Computed values

We ran DFT (PBE) on TiCO₄ in P6₃mc, No. 186 and found that its m_e* is 2.84 m₀. We ran DFT (LDA) on Ti₂VMoSi₈ in C222, No. 21 (shear strain of +2.25% between the [100] and [001] directions) and found that its calculated E_g is 0.00 eV. When NiCo₉Al₂ in P-3m1, No. 164 (pressure: 2.5 GPa) is calculated with CHGNet 0.3.0 (machine-learned potential), the volume per atom is 11.1 Å^3/atom. We ran DFT (PBEsol) on perovskite BaSnO₃ (Pm-3m starting model) and found that its E_form is -2.26 eV per atom.